Compound & Symmetry & Theory & Remark & ΔH$_f$ [eV/atom] \\
\hline
monoclinic La-Pd-Pt-Al compound La$_2$Pd$_4$Pt$_2$Al & C2/m & PET-OMat-S (machine-learned potential) & - & -0.9 \\
Cu3CaTe4 & P-43m & PBEsol & - & -0.2 \\
rhombohedral CaBiO$_3$ (calcium bismuth oxide) & R$\bar{3}$ & PBEsol & - & -1.9 \\
monoclinic ordered Hg$_{0.5}$Zn$_{0.5}$Se$_{0.75}$Te$_{0.25}$ & C2 & vdW-DF-C09 & doubtful: it includes the strain energy of another functional's geometry & -0.3 \\
orthorhombic CuSnO$_2$ (copper tin oxide) & Imma & r2SCAN+D3(BJ) & not the ground state & -0.9 \\
tetragonal Nb$_4$CrCN$_4$ & I4mm & PBEsol & - & -1.0 \\
GdRhGa & P-62m & r²SCAN & doubtful: it includes the strain energy of another functional's geometry & -0.9 \\
Mg2ScAu2Ga2 & R-3m & PBEsol & - & -0.6 \\
Nb2Ag & Fmmm & r²SCAN & - & 0.1 \\